With DFT-PBEsol, we obtain for the (100) surface of tetragonal MgZn₂Se₃ (magnesium zinc selenide) [I4̄m2, tetragonal] (slab thickness = 4.0 Å) a specific surface energy of 0.36 J/m2. With HISS+SOC, we obtain for the (10-10) surface of FrSnAs [P63mc] (3.7 Å film) (remark: doubtful: it includes the strain energy of another functional's geometry) a specific surface energy of 0.34 J/m2. With DFT-r2SCAN, we obtain for the (110) surface of tetragonal Ba-Sr-Mg compound Ba₂SrMg [P4/mmm, tetragonal] (slab thickness = 18.3 Å) a specific surface energy of 0.38 J/m2. With r2SCAN+SOC, we obtain for the (100) surface of wurtzite-derived Mg2SbN3 [Cmc21] (15.4 Å film) (remark: doubtful: it includes the strain energy of another functional's geometry) a specific surface energy of 1.41 J/m2. With DFT-r2SCAN, we obtain for the (112̄0) surface of hexagonal V₄ZnAlC₂ (vanadium zinc aluminum carbide) [P6̄m2, hexagonal] (slab thickness = 7.2 Å) a specific surface energy of 2.89 J/m2. Calculations on the (11-20) surface of Ti2CAs [R-3m] (9.5 Å film) with DFT-PBEsol yield a specific surface energy of 2.09 J/m2. Calculations on the (110) surface of tetragonal Ru-Ni-Cu compound Ru₂NiCu [P4/mmm, tetragonal] (slab thickness = 3.6 Å) with vdW-DF3-opt2 (remark: doubtful: it includes the strain energy of another functional's geometry) yield a specific surface energy of 2.59 J/m2. Calculations on the (110) surface of tetragonal Pd-Cu compound Pd₃Cu₂ [P4/mmm, tetragonal] (slab thickness = 7.7 Å) with HSEsol (remark: doubtful: it includes the strain energy of another functional's geometry) yield a specific surface energy of 1.73 J/m2. With optB86b-vdW, we obtain for the (112̄0) surface of hexagonal Hf-Au-In compound HfAuIn [P6̄m2, hexagonal] (slab thickness = 11.7 Å) (remark: doubtful: it includes the strain energy of another functional's geometry) a specific surface energy of 1.43 J/m2. Calculations on the (110) surface of cubic Mn₂As (manganese arsenide) [F4̄3m, cubic] (slab thickness = 9.7 Å) with SevenNet-l3i5 (machine-learned potential) yield a specific surface energy of 1.90 J/m2. Calculations on the (112̄0) surface of rhombohedral AgAlSe₂ (silver aluminum selenide) [R3̄m, rhombohedral] (slab thickness = 3.7 Å) with DFT-PBEsol yield a specific surface energy of 0.17 J/m2. Calculations on the (100) surface of CaZrIr2Al [I-4m2] (4.2 Å film) with MACE-MPA-0 (machine-learned potential) yield a specific surface energy of 1.11 J/m2. With DFT (LDA), we obtain for the (110) surface of zinc blende CdSe (slab thickness = 6.5 Å) a specific surface energy of 0.46 J/m2. Calculations on the (110) surface of tetragonal Ti₂TaSb (titanium tantalum antimonide) [P4/mmm, tetragonal] (slab thickness = 9.7 Å) with DFT-PBEsol yield a specific surface energy of 1.61 J/m2. Calculations on the (10-10) surface of Sc4RhInGa2 [R-3m] (6.8 Å film) with HSE12s (remark: doubtful: it includes the strain energy of another functional's geometry) yield a specific surface energy of 1.29 J/m2. With DFT-PBEsol, we obtain for the (010) surface of orthorhombic ZrMoSi (zirconium molybdenum silicide) [Pnma, orthorhombic] (slab thickness = 7.0 Å) a specific surface energy of 2.72 J/m2. With DFT-HSE06, we obtain for the (001) surface of tetragonal Hf₂Sb (hafnium antimonide) [I4/mmm, tetragonal] (slab thickness = 14.2 Å) (remark: doubtful: it includes the strain energy of another functional's geometry) a specific surface energy of 2.53 J/m2. Calculations on the (101̄0) surface of hexagonal Hf₆PtP₂ (hafnium platinum phosphide) [P6̄2m, hexagonal] (slab thickness = 19.0 Å) with DFT-HSE06 (remark: doubtful: it includes the strain energy of another functional's geometry) yield a specific surface energy of 1.70 J/m2. With WC, we obtain for the (001) surface of tetragonal Ta-Mo compound Ta₆Mo [I4/mmm, tetragonal] (slab thickness = 11.5 Å) (remark: doubtful: it includes the strain energy of another functional's geometry) a specific surface energy of 3.05 J/m2. Calculations on the (010) surface of monoclinic Rb₄Hg₂O (rubidium mercury oxide) [C2/m, monoclinic] (slab thickness = 10.6 Å) with r2SCAN+D3(BJ)-ATM yield a specific surface energy of 0.25 J/m2. With DFT-r2SCAN, we obtain for the (10-11) surface of Ag4Sn2Se5 [R-3m] (7.2 Å film) a specific surface energy of 0.13 J/m2. With SevenNet-0 (machine-learned potential), we obtain for the (001) surface of monoclinic AuBiO₂ (gold bismuth oxide) [P2₁/m, monoclinic] (slab thickness = 11.8 Å) a specific surface energy of 0.18 J/m2. Calculations on the (110) surface of tetragonal Zr-Ru-Rh compound Zr₄RuRh [P4/mmm, tetragonal] (slab thickness = 6.9 Å) with DFT-r2SCAN yield a specific surface energy of 1.81 J/m2. With LDA (VWN), we obtain for the (100) surface of tetragonal EuCu₂Si₂ (europium copper silicide) [I4/mmm, tetragonal] (slab thickness = 4.0 Å) (remark: doubtful: it includes the strain energy of another functional's geometry) a specific surface energy of 1.60 J/m2.